Computed values

- ScGaF6 (space group Fm-3m), hole carriers: HSE06+SOC Seebeck coefficient (1e+18 cm⁻³ doping, 900 K) 894 μV/K, Seebeck coefficient (1e+19 cm⁻³ doping, 900 K) 696 μV/K, Seebeck coefficient (1e+20 cm⁻³ doping, 900 K) 498 μV/K, Seebeck coefficient (1e+21 cm⁻³ doping, 900 K) 299 μV/K
- Ba5Ti2N6 (space group P-1), at T = 300 K: DFT (r2SCAN) cubic-to-harmonic force ratio in percent at classical thermal displacements 15, percent of heat-carrying phonon scattering due to four-phonon processes 15, tunnelling contribution as a percentage of thermal conductivity 27